Sr2PtCl8 in C2/m | r²SCAN+rVV10 | conduction-band effective mass: 0.81 m_e